1. [Pd(OH)4]2- in aqueous media, square planar, singlet: B3LYP-D4/C-PCM with 12 explicit outer waters d_avg(Pd–OH) 2.040 Å, ⟨nHB⟩ donated to outer-shell waters 3, mean number of H-bonds accepted by the solute from the outer waters 8